Simulation summary

compound	symmetry	system	method	remark	result
ordered AlP$_{0.2}$As$_{0.2}$Sb$_{0.6}$	#160	point defect Si$_{Al}$ (next to 3 P and 1 Sb), 1 in 20	rMS-RPBEl	doubtful: the moment doesn't fit the electron count, so bands are partly filled on this k-mesh	total magnetic moment per cell 0.558 μ_B; highest spin magnetic moment among all atomic sites 0.090 μ_B
fergusonite LuNbO4	C2/c	Dy substituting for Lu, 25% Dy	PBEsol+SOC	-	total magnetic moment per cell 4.908 μ_B; highest spin magnetic moment among all atomic sites 4.761 μ_B; max. abs. orbital moment on a single atom 2.096 μ_B
InSnVBr$_{6}$	#149	point defect Se$_{Br}$, 1 in 18	HLE17	doubtful: the moment doesn't fit the electron count, so bands are partly filled on this k-mesh	total magnetic moment per cell 5.237 μ_B; highest spin magnetic moment among all atomic sites 2.514 μ_B
LiSr$_{2}$Fe$_{2}$N$_{3}$	#15	neutral point defect V$_{N}$ (6-fold site), 32-atom cell	DFT-HSE06	-	total magnetic moment per cell 0.999 μ_B; highest spin magnetic moment among all atomic sites 2.995 μ_B
CdVO$_{3}$	#62	neutral point defect v$_{O}$ (4-fold site), 40-atom cell	HLE16	-	total magnetic moment per cell 8 μ_B; highest spin magnetic moment among all atomic sites 1.535 μ_B
Sc2ZnO4	R3m	neutral Zn-on-Sc antisite (4-fold site), 28-atom cell	DFT-PBEsol	-	total magnetic moment per cell 0.996 μ_B; highest spin magnetic moment among all atomic sites 0.102 μ_B
RbTbCdTe$_{3}$	#63	neutral point defect V$_{Te}$ (4-fold site), 36-atom cell	DFT-PBEsol	not the ground state	total magnetic moment per cell 36 μ_B; highest spin magnetic moment among all atomic sites 5.845 μ_B
GeBi$_{4}$Te$_{7}$	#164	point defect Pt$_{Bi}$ (site 2 of 2), 1 in 12	rVV10	-	total magnetic moment per cell 0.999 μ_B; highest spin magnetic moment among all atomic sites 0.217 μ_B
O12Sc6W	R-3	Sc-site Na, dopant: Na, 8.33%	optB88-vdW	-	total magnetic moment per cell 2 μ_B; highest spin magnetic moment among all atomic sites 0.502 μ_B
KH$_{3}$Cu$_{2}$S$_{2}$O$_{10}$	#12	point defect Au$_{Cu}$, 1 in 4	mTASK	doubtful: a missing or small moment may come from starting with too little spin, or none	total magnetic moment per cell 2 μ_B
Na2UTeO7	Ama2	Ca substituting for Na (8-fold site), 1 in 8	DFT-PBEsol	-	total magnetic moment per cell 1 μ_B; highest spin magnetic moment among all atomic sites 0.181 μ_B
YScN$_{2}$	#160	neutral point defect V$_{Sc}$ (site 2 of 4), 48-atom cell	mBEEF	doubtful: the moment doesn't fit the electron count, so bands are partly filled on this k-mesh	total magnetic moment per cell 2.342 μ_B; highest spin magnetic moment among all atomic sites 0.254 μ_B
MgSe	#136	point defect P$_{Se}$, 1 in 16	MS2	-	total magnetic moment per cell 1 μ_B; highest spin magnetic moment among all atomic sites 0.316 μ_B
Mg$_{2}$SeI$_{2}$	-	point defect Sb$_{Se}$ in a sheet, 1 in 7	DFT-PBEsol	-	total magnetic moment per cell 1 μ_B; highest spin magnetic moment among all atomic sites 0.255 μ_B
ZnTe	#181	point defect Ni$_{Zn}$, 1 in 12	PBEsol+SOC	doubtful: the moment doesn't fit the electron count, so bands are partly filled on this k-mesh	total magnetic moment per cell 1.091 μ_B; highest spin magnetic moment among all atomic sites 0.700 μ_B; max. abs. orbital moment on a single atom 0.111 μ_B
c-BAs	-	point defect Pt$_{B}$, 1 in 27	mBEEF	doubtful	total magnetic moment per cell 0.173 μ_B; highest spin magnetic moment among all atomic sites 0.043 μ_B
K$_{2}$RuO$_{2}$F$_{4}$	#12	point defect Cl$_{O}$, 1 in 8	DFT-r2SCAN	-	total magnetic moment per cell 3 μ_B
wolframite-type NiMoO4	P2/c	Hf substituting for Mo, 1 in 4	DFT-r2SCAN	not the ground state	total magnetic moment per cell 6 μ_B; highest spin magnetic moment among all atomic sites 1.417 μ_B
LaCoSb$_{2}$	#129	neutral point defect V$_{La}$, 32-atom cell	DFT-r2SCAN	doubtful	total magnetic moment per cell 11.71 μ_B
LiNi$_{2}$IO$_{6}$	#146	neutral point defect Ni$_{I}$, 40-atom cell	r2SCAN+rVV10	-	total magnetic moment per cell 3 μ_B; highest spin magnetic moment among all atomic sites 1.649 μ_B
TiCrC	P-62m	F substituting for C (9-fold site), 1 in 9	DFT-HSE06	doubtful	total magnetic moment per cell 9.015 μ_B; highest spin magnetic moment among all atomic sites 1.920 μ_B
ordered Cs$_{0.5}$K$_{0.5}$ClF	#107	point defect Ba$_{Cs}$, 1 in 5	r2SCAN+D3(BJ)-ATM	-	total magnetic moment per cell 1 μ_B; highest spin magnetic moment among all atomic sites 0.456 μ_B
YAlO3	Pnma	C substituting for O (5-fold site), 1 in 24	r2SCAN+D3(BJ)-ATM	-	total magnetic moment per cell 2 μ_B; highest spin magnetic moment among all atomic sites 0.928 μ_B
Mg$_{3}$Cd$_{3}$S$_{5}$Te	#8	point defect As$_{S}$ (site 3 of 5), 1 in 15	r2SCAN+D3(BJ)-ATM	doubtful	total magnetic moment per cell 1 μ_B
CsScMo$_{2}$O$_{8}$	#164	point defect Ta$_{Mo}$, 1 in 6	AK13	-	total magnetic moment per cell 1 μ_B; highest spin magnetic moment among all atomic sites 0.468 μ_B
Ba$_{2}$UMnO$_{6}$	#225	neutral point defect V$_{Mn}$, 40-atom cell	PBEsol+U+SOC	doubtful: the moment doesn't fit the electron count, so bands are partly filled on this k-mesh	total magnetic moment per cell 12.8 μ_B; highest spin magnetic moment among all atomic sites 3.987 μ_B; max. abs. orbital moment on a single atom 1.239 μ_B
AgCN$_{4}$H$_{4}$	#2	neutral point defect H$_{i}$, 40-atom cell	TASK	-	total magnetic moment per cell 1 μ_B
NaLi$_{2}$AsO$_{4}$	#31	point defect N$_{O}$ (site 2 of 3), 1 in 16	r2SCAN+D3(BJ)	-	total magnetic moment per cell 1 μ_B; highest spin magnetic moment among all atomic sites 0.634 μ_B
BaCa$_{2}$As$_{2}$O$_{8}$	#148	neutral point defect V$_{Ca}$, 26-atom cell	DFT-PBEsol	-	total magnetic moment per cell 1.997 μ_B; highest spin magnetic moment among all atomic sites 0.249 μ_B
YSc$_{2}$Al$_{3}$N$_{6}$	#164	point defect Cd$_{Sc}$, 1 in 8	r2SCAN+rVV10	doubtful: the moment doesn't fit the electron count, so bands are partly filled on this k-mesh	total magnetic moment per cell 0.847 μ_B; highest spin magnetic moment among all atomic sites 0.106 μ_B
ordered CuIn$_{0.5}$Al$_{0.5}$O$_{2}$	#12	neutral point defect V$_{In}$, 32-atom cell	DFT-PBEsol	-	total magnetic moment per cell 3 μ_B; highest spin magnetic moment among all atomic sites 0.280 μ_B
fergusonite-type EuNbO$_{4}$	-	point defect Ti$_{Eu}$, 1 in 4	HISS	-	total magnetic moment per cell 19 μ_B; highest spin magnetic moment among all atomic sites 5.966 μ_B